Simulation summary

compound	space group	measured	theory	remark	heat of formation [eV/atom]
ordered BaSi1.25Ge0.75	R3	-	LDA	doubtful: it includes the strain energy of another functional's geometry	-0.48
TiAlN	I-4m2	-	rMS-RPBEl	doubtful: it includes the strain energy of another functional's geometry	-0.67
Zr2CuAg3Si4	C222	-	PBEsol	doubtful: it relaxed to a cell whose proportions differ from the given one's by over 8%	-0.31
ordered Ti2MnRh2AuAl1.5Ga0.5	Fmm2	-	r²SCAN+rVV10	-	-0.69
Ta2RuAl3	P63/mmc	-	PBEsol	-	-0.41
Na3GaI4	I4/mmm	-	BEEF-vdW	doubtful: it includes the strain energy of another functional's geometry	-1.25
Sr2Ca3Zn2	C2/m	-	HSE06	doubtful: it includes the strain energy of another functional's geometry	-0.09
tungsten dioxide	Fm-3m	WO2 (P21/c): formation enthalpy -563 kJ/mol (298 K)	OFR2	doubtful: it includes the strain energy of another functional's geometry	-1.49
chromium monosilicide	P4/nmm	CrSi (P213): formation enthalpy -53.3 kJ/mol, or -0.276 eV/atom (298 K, Knudsen effusion mass spectrometry)	LDA	doubtful: it includes the strain energy of another functional's geometry	-0.33
Ba2HfSe4	I4/mmm	-	r2SCAN	-	-2.04
Hf6CoIn2	P-62m	-	PBEsol	-	-0.25
ordered Ba1.5Sr1.5SnTe4	Pm	-	PET-OMAD-S (machine-learned potential)	-	-1.34